a mean-field microkinetic model on rev-vdW-DF2 (worse than guessing on published processes) gives thermal Ru ALD on Ru(10-11) (Ru(acac)3 + Si2H6) (doses: 10 Pa for 2 s then 100 Pa for 10 s, with 5 s purges, acac: acetylacetonate) (remark: this model missed its lab check; the precursor already loosens a ligand as it lands; the model has no sink for the precursor's carbon, so any that stays limits growth; no growth of Ru, with solid Ru2Si3 favoured; that may be false, as this functional puts deposition too far uphill) a net Ru deposition per ALD cycle at 200 °C of 0.00 atoms/nm², a net Ru deposition per ALD cycle at 300 °C of 0.00 atoms/nm² and a net Ru deposition per ALD cycle at 400 °C of 0.00 atoms/nm².
rev-vdW-DF2 predicts that the reaction Mo(N(CH3)2)4* → Mo(CH3NCH2)(N(CH3)2)3* + H* on Si-terminated tetragonal MoSi2(112) precovered with 4.8 H per nm² (simulation cell of 1.65 nm² in the surface plane) (remark: this method missed its lab check on clean surfaces' barriers; the surface itself rearranges) has an E_a from the adsorbed reactant of 0.96 eV.
r2SCAN-D4//ωB97X-D3(BJ) gives the gas-phase conversion of GeH2F2 to GeHF3 via protonolysis by HF with release of H2 an enthalpy of reaction at 298 K of -67.4 kJ/mol.
rev-vdW-DF2 with HSE06 band edges predicts that a rhenium dopant on an aluminum site (ReAl) in ordered Ga0.25Al0.75P (P-43m) (chemically ordered alloy, elemental reservoirs (Δμ_i = 0 for all species)) (remark: not checked against measurements) has an energy of defect formation with the Fermi level at the gap centre of 3.44 eV and a most stable charge state with the Fermi level at midgap of 0.00 e.
HSE06 gives Ti on the Hf sublattice at the (110) twin boundary of monoclinic HfO2 (charge 0, GB area of 1.15 nm² per solute atom) (remark: not checked against measurements) a solute segregation energy to the energetically preferred site from a substitutional site in bulk HfO2 (negative if bound) of -0.38 eV.
HSE06 ΔSCF on r2SCAN geometries predicts that an O atom (of a hydroxyl; neighbours Ga at 1.84 Å (which has 4 O), Ga at 1.88 Å (4 O); H at 0.996 Å; 1.0 Å from the defect) at interstitial H (charge -1; as a hydroxyl; nearest metals Ga at 2.4 Å, Ga at 2.5 Å, Zn at 2.8 Å, Ga at 2.8 Å and Zn at 3.3 Å) in a-GaZnO (Ga:Zn = 1:2) (remark: a learned potential made the glass; it may ionize in a larger cell; metals trap two of the electrons, and in HSE06 such forms are almost never as stable as charge +1; includes a lasting rearrangement of the glass; without the cell's charged background, about 0.2 eV higher per unit of positive charge) has an O 1s binding energy relative to the average for oxygen in the defect-free film of 1.92 eV.
LAK on r2SCAN geometries gives an O atom (bonded to 2 In and 2 Zn; 3.43 Å from the defect) at an O vacancy (charge +2; the missing O was bonded to 2 In and 1 Zn; nearest metals In at 2.1 Å, Zn at 2.2 Å, In at 2.3 Å, Zn at 2.6 Å and Zn at 3.2 Å) in a-InZnO (In:Zn = 1:2) (remark: such values missed their lab check; a learned potential made the glass) an electric quadrupole coupling constant C_Q of the O-17 nucleus of 1.08 MHz.
LAK on r2SCAN geometries predicts that an O atom (bonded to 4 In at 2.10 to 2.29 Å) in amorphous In-Zn oxide (In:Zn = 5:1) (defect-free, quenched sample 6) (remark: such values missed their lab check; a learned potential made the glass) has an electric quadrupole coupling constant C_Q of the O-17 nucleus of 1.81 MHz.
LAK on r2SCAN geometries gives an O atom (bonded to 4 In; 3.55 Å from the defect) at two interstitial H from a split H2 (charge 0; as one H on metal and a hydroxyl; the metals nearest to either H are In at 1.9 Å, In at 2.0 Å, In at 2.5 Å, In at 2.6 Å and In at 2.7 Å) in amorphous 10:1:1 indium-gallium-zinc oxide (remark: such values missed their lab check; a learned potential made the glass) an electric quadrupole coupling constant C_Q of the O-17 nucleus of 1.72 MHz.
rev-vdW-DF2 gives the reaction Ir(EtCp)(cod)* → Ir(EtCp)* + cod* on Ir(111) precovered with 5.6 CO per nm² (1.61 nm² cell, cod: 1,5-cyclooctadiene) (remark: this method missed its lab check on clean surfaces' barriers; the barrier may be too high, as the path starts above the reactants' lowest state; DFT didn't follow the whole path; the clean surface's value is doubtful) a transition-state energy relative to that on the clean surface, both referenced to the gas phase of 0.50 eV.
r2SCAN on HSE06 geometries predicts that a gallium–vacancy defect pair (GaTi–VO) in rutile titanium(IV) oxide (P42/mnm) (charge 0, spin 1/2, about C1 symmetry, nucleus: Ti with 6 O at 1.86 to 2.03 Å, 2.83 Å from the atom with the most spin) (remark: not checked against measurements; the defect's images may have set the spin's place) has a ⁴⁷Ti QCC of 23.1 MHz.
r2SCAN+rVV10//rev-vdW-DF2 predicts that AlH3 adsorbed on Al-terminated D023-ZrAl3(110) (remark: the same calculation in rev-vdW-DF2 missed its lab check) has a chemisorption or physisorption energy (negative if bound) of -2.46 eV and a reaction energy for formation from Al(s) and H2(g) of -0.91 eV.